DFT results

| Formula | Symmetry | Case | Theory | Average distance from each atom to its closest neighbor [angstrom] | Minimum first-shell distance around Te [angstrom] | Maximum distance from Te to its first-shell neighbors [angstrom] |
|---|---|---|---|---|---|---|
| Ge₂SbGaTe₅ | P3m1 | +1.6% biaxial strain in the (0001) plane, other dimensions held | rev-vdW-DF2 | 2.950 | 2.804 | 3.206 |